Computed values

compound  symmetry  case  functional  remark  result
Sn8Rh3Ru  P422, No. 89  -  SevenNet-0 (machine-learned potential)  -  GH 20.60 GPa; polycrystalline Young's modulus (Hill) 57.98 GPa; frequency of the highest optical mode at Γ in the computed cell 180.2 cm⁻¹; ΔH_mix relative to RuSn2 (I4/mcm) and RhSn2 (I4/mcm) -0.875 meV per atom; Poisson's ratio from the Hill-averaged bulk and shear moduli 0.407; speed of sound (longitudinal, polycrystalline) 3.772 km s⁻¹
L12 PdCu3  Pm-3m  at 3 GPa  EAM (force field)  without LO-TO splitting  highest Γ-point phonon frequency 265 cm⁻¹
CdTiWO6  P312  -  HSE06  -  calculated minimum direct band gap 4.261 eV
α-magnesium dichloride  -  -  rev-vdW-DF2  -  softest optical mode frequency at q = 0 (negative if unstable) 157.5 cm⁻¹; κl,avg (300 K) 6.726 W/m·K; 300 K lattice thermal conductivity (LTC) transverse to the c axis 9.396 W/m·K; average κL at 300 K (isotopically pure) 6.875 W/m·K
In2TeMoO8  Cmmm  -  r²SCAN+D3(BJ)  -  enthalpy of formation -1.70 eV per atom
ordered GaP0.625Sb0.375  Pm, No. 6  -  HSE06  -  calculated minimum direct band gap 0.563 eV
Ba2H3Br  P-3m1  +1.5% shear strain between [11-20] and [1-100]  evGW@r²SCAN  -  calculated band gap Eg 4.59 eV
Pb2SrCs2Se4  C2/m, No. 12  -  r2SCAN  -  enthalpy of formation -1.29 eV per atom
ordered Ba3In0.5Ga0.5O5  I-42m, No. 121  +3% (001) biaxial strain  r2SCAN  -  softest optical mode frequency at q = 0 (negative if unstable) -71.82 cm⁻¹
ordered Sr1.5Ca0.5NF  R-3m, No. 166  -  HSE06  -  enthalpy of formation -1.91 eV per atom
Hg4Mg2SeS5  Cm, No. 8  -  SOGGA  -  enthalpy of formation -0.53 eV per atom
BiSrCsBr6  P312, No. 149  +0.8% (11-20) biaxial strain  r2SCAN  -  unit-cell edge length a 7.751 Å; unit-cell parameter c 7.947 Å; D_calc 3.682 g cm⁻³; average nearest-neighbor distance 2.986 Å; smallest first-neighbour distance of strontium 3.051 Å; first-shell Sr bond distance (max.) 3.055 Å
spinel zinc gallate  -  uniaxial strain ε = -1.5% along [110]  GFN1-xTB (tight binding)  -  E_strained − E_unstrained 0.852 meV per atom; stress along the uniaxial loading direction (positive for tension) -1.567 GPa
LaCaNS  R3m, No. 160  -  r2SCAN  -  unit-cell edge length a 3.854 Å; unit-cell parameter c 19.36 Å; D_calc 4.500 g cm⁻³; average nearest-neighbor distance 2.634 Å
AuAgRb2Se2  P-6m2, No. 187  at the lattice parameters of Rb2AgAuTe2  r²SCAN+D3(BJ)  -  calculated band gap Eg 0.00 eV
YGe3  Cmcm, No. 63  uniaxial [010] strain of +2%, laterally clamped  PBEsol  -  softest optical mode frequency at q = 0 (negative if unstable) 60.14 cm⁻¹
CuNb3  Cmmm, No. 65  -  PBEsol  -  electronic density of states near the Fermi level (within about 0.2 eV) 0.794 states/eV per atom; Fermi velocity averaged over the Fermi surface 4.332 10⁵ m/s; GH 50.32 GPa; polycrystalline Young's modulus (Hill) 137.9 GPa; Drude ħω_p (rms average over x, y and z) 6.041 eV; directionally averaged resistivity–mean free path product 7.972 10⁻¹⁶ Ω m²
Ga2Al3As5  R3m  -  PET-OMat-S+D3(BJ) (machine-learned potential)  without LO-TO splitting  highest Γ-point phonon frequency 383 cm⁻¹
Sc4S3O3  C2  -  PET-OMat-S (machine-learned potential)  -  V/N 17.4 Å3/atom
IrRbNaKH6  F-43m, No. 216  -  LDA  -  electron effective mass 0.43 m_0
Ga2Al2P2NSb  Pmm2, No. 25  -  r2SCAN  without LO-TO splitting  highest Γ-point phonon frequency 531 cm⁻¹
Cd5ZnS4Te2  P1, No. 1  -  HSE06  -  D_calc 5.113 g cm⁻³; average nearest-neighbor distance 2.525 Å; unit-cell edge length a 7.354 Å; lattice parameter b 7.355 Å; unit-cell parameter c 7.389 Å; mean interatomic distance between zinc and its 4 nearest neighbouring atoms 2.466 Å
ruthenium monoboride  P-6m2, No. 187  -1% (10-10) biaxial strain  r2SCAN  -  electronic density of states near the Fermi level (within about 0.2 eV) 0.263 states/eV per atom; Fermi velocity averaged over the Fermi surface 7.012 10⁵ m/s; E_strained − E_unstrained 4.540 meV per atom; mean biaxial stress (tension positive) -7.349 GPa
CdBe3Se3Te  R3m  -  PBEsol  -  θD from elastic constants 307.5 K